[r²SCAN+rVV10] AgCd2GaSe2S2 [Cm]: compression modulus = 52 GPa
[r2SCAN] hexagonal ScCu3Ga2 [P6_3/mmc, hexagonal]: middle principal plasma frequency normalised by the highest = 1, α_sol (flat surface) = 35 %, luminous transmittance in daylight (10 nm film) = 23 %, localised surface plasmon Q factor (−ε1/ε2) for 633 nm light = 0.36, reflectance at 633 nm = 60 %, reflectance difference between polarizations at 633 nm = 15 points
[the bands' velocities (r²SCAN, with PBEsol's spin-orbit correction)] Hf3InN [Cmcm], spin-orbit: if heavy: unscreened free-carrier plasma energy (r2SCAN meta-GGA, any SOC correction included) = 3.68 eV
[HSE06] tetragonal NaLiTlSb [P4/nmm, tetragonal]: computed electronic band gap = 0.8 eV